DFT results

Task: estimate the r²SCAN result for Mn₂BaN₂ (I4/mmm).
Answer: crystal density 6.28 g cm⁻³, formation energy with respect to competing phases 12 meV/atom and cohesive energy (E_coh) 4.28 eV/atom

Task: estimate the r²SCAN result for Ra2PbF6 (Immm).
Answer: crystal density 7.07 g cm⁻³, formation energy with respect to competing phases 13 meV/atom and cohesive energy (E_coh) 4.78 eV/atom

Q: What does r2SCAN+rVV10 give for ReAlSi (P4/nmm)?
A: The crystal density is 9.94 g cm⁻³, the formation energy with respect to competing phases is -130 meV/atom and the cohesive energy (E_coh) is 6.04 eV/atom.

Q: What does GGA-PBEsol give for BaMg(CO3)2 (R-3)?
A: The crystal density is 3.85 g cm⁻³.
As measured, BaMg(CO3)2 (norsethite) has a density of 3.84 g/cm³.

Q: What does r²SCAN give for Ni₃Cs₂Se₄ (Fmmm)?
A: The crystal density is 5.14 g cm⁻³, the formation energy with respect to competing phases is -61 meV/atom and the cohesive energy (E_coh) is 3.61 eV/atom.

Q: What does r2SCAN+rVV10 give for Pr₃LiNa₂Cl₁₂ (P1)?
A: The crystal density is 3.59 g cm⁻³.

Task: estimate the r²SCAN result for Ta₁₂HfO₂₉ (I4̄m2).
Answer: crystal density 8.49 g cm⁻³, formation energy with respect to competing phases 68 meV/atom, cohesive energy (E_coh) 7.37 eV/atom and DOS at EF 0.12 per eV per atom

Q: What does r2SCAN+rVV10 give for Zn₂Rb₆O₅ (C2/m)?
A: The crystal density is 4.26 g cm⁻³, the formation energy with respect to competing phases is 11 meV/atom and the cohesive energy (E_coh) is 3.14 eV/atom.

Q: What does DFT-LDA give for Hf6NiSb2 (P-62m)?
A: The crystal density is 13.02 g cm⁻³ and the DOS at EF is 0.60 per eV per atom.

Task: estimate the r²SCAN result for CaSb₂O₆ (P6₃/mcm).
Answer: crystal density 5.14 g cm⁻³, formation energy with respect to competing phases 18 meV/atom and cohesive energy (E_coh) 4.74 eV/atom

Task: estimate the r²SCAN result for ordered K₁.₅Na₁.₅HTe (R3̄m).
Answer: crystal density 2.86 g cm⁻³, formation energy with respect to competing phases 45 meV/atom and cohesive energy (E_coh) 2.31 eV/atom

Task: estimate the r²SCAN result for CdRhNi₂N (P4/mmm).
Answer: crystal density 9.59 g cm⁻³, formation energy with respect to competing phases 36 meV/atom, cohesive energy (E_coh) 4.17 eV/atom and DOS at EF 0.76 per eV per atom

Q: What does r²SCAN give for YRbO₂ (P6₃/mmc)?
A: The crystal density is 5.03 g cm⁻³, the formation energy with respect to competing phases is -117 meV/atom and the cohesive energy (E_coh) is 5.59 eV/atom.

Q: What does r²SCAN give for CaRbH₃ (Pm3̄m)?
A: The crystal density is 2.32 g cm⁻³, the formation energy with respect to competing phases is 9 meV/atom and the cohesive energy (E_coh) is 2.46 eV/atom.

Q: What does r²SCAN give for MoO₂F₂ (Cc)?
A: The crystal density is 3.61 g cm⁻³ and the cohesive energy (E_coh) is 5.01 eV/atom.
In the lab, MoO2F2 (phase not stated) shows a density of 3.5 g/cm³.

Task: estimate the r²SCAN result for AlRbO₂ (I4̄2d).
Answer: crystal density 3.88 g cm⁻³, formation energy with respect to competing phases -160 meV/atom and cohesive energy (E_coh) 5.29 eV/atom

Q: What does r2SCAN+rVV10 give for CsGaI4 (I-42m)?
A: The crystal density is 3.94 g cm⁻³, the formation energy with respect to competing phases is 35 meV/atom and the cohesive energy (E_coh) is 2.61 eV/atom.

Task: estimate the r²SCAN result for OsRu₃Zr₄ (I4/mmm).
Answer: crystal density 10.26 g cm⁻³, formation energy with respect to competing phases 0 meV/atom, cohesive energy (E_coh) 6.92 eV/atom and DOS at EF 0.23 per eV per atom

Task: estimate the rev-vdW-DF2 result for BiKTe₂ (I4₁/amd).
Answer: crystal density 5.83 g cm⁻³

Task: estimate the GGA-PBEsol result for Sc₂Dy₃S₆ (C2/m).
Answer: crystal density 5.66 g cm⁻³ and DOS at EF 0.39 per eV per atom

Task: estimate the GGA-PBE result for PtSnSe (Pca21).
Answer: crystal density 10.12 g cm⁻³, formation energy with respect to competing phases -81 meV/atom and cohesive energy (E_coh) 4.34 eV/atom

Q: What does r²SCAN give for HfScN₂ (P6₃/mmc)?
A: The crystal density is 9.12 g cm⁻³, the formation energy with respect to competing phases is 78 meV/atom, the cohesive energy (E_coh) is 7.03 eV/atom and the DOS at EF is 0.33 per eV per atom.

Q: What does r²SCAN give for RuMgAs (P4/nmm)?
A: The crystal density is 6.53 g cm⁻³, the formation energy with respect to competing phases is 56 meV/atom, the cohesive energy (E_coh) is 4.09 eV/atom and the DOS at EF is 0.64 per eV per atom.

Q: What does r²SCAN give for CuAc₂CsSeS₃ (Cmcm)?
A: The crystal density is 5.67 g cm⁻³, the formation energy with respect to competing phases is 10 meV/atom and the cohesive energy (E_coh) is 4.78 eV/atom.

Task: estimate the r²SCAN result for RhAlCu₂O₄ (P2/m).
Answer: crystal density 6.18 g cm⁻³, formation energy with respect to competing phases 1 meV/atom and cohesive energy (E_coh) 5.07 eV/atom

Task: estimate the r²SCAN result for W₃BaRb₄O₁₂ (P6₃).
Answer: crystal density 4.63 g cm⁻³, formation energy with respect to competing phases 25 meV/atom and cohesive energy (E_coh) 5.64 eV/atom

Q: What does r2SCAN+rVV10 give for Cd2SbI (R-3m)?
A: The crystal density is 6.67 g cm⁻³, the formation energy with respect to competing phases is 102 meV/atom, the cohesive energy (E_coh) is 1.94 eV/atom and the DOS at EF is 0.25 per eV per atom.

Q: What does r²SCAN give for Al₂MgSi₂ (P3̄m1)?
A: The crystal density is 2.34 g cm⁻³, the formation energy with respect to competing phases is 38 meV/atom, the cohesive energy (E_coh) is 3.67 eV/atom and the DOS at EF is 0.13 per eV per atom.

Q: What does GGA-PBE give for AlIr₃Ti₄ (Im3̄m)?
A: The crystal density is 10.75 g cm⁻³, the formation energy with respect to competing phases is 125 meV/atom, the cohesive energy (E_coh) is 6.47 eV/atom and the DOS at EF is 1.46 per eV per atom.

Q: What does r²SCAN give for Ti₉Sr₇P₄O₁₆ (Amm2)?
A: The crystal density is 4.66 g cm⁻³, the formation energy with respect to competing phases is 27 meV/atom, the cohesive energy (E_coh) is 6.03 eV/atom and the DOS at EF is 0.27 per eV per atom.

Q: What does r²SCAN give for ScOBr (P4/nmm)?
A: The crystal density is 4.16 g cm⁻³, the formation energy with respect to competing phases is 51 meV/atom and the cohesive energy (E_coh) is 5.74 eV/atom.

Task: estimate the r²SCAN result for TiHf₂CS₂ (R3̄m).
Answer: crystal density 8.95 g cm⁻³, cohesive energy (E_coh) 6.62 eV/atom and DOS at EF 0.28 per eV per atom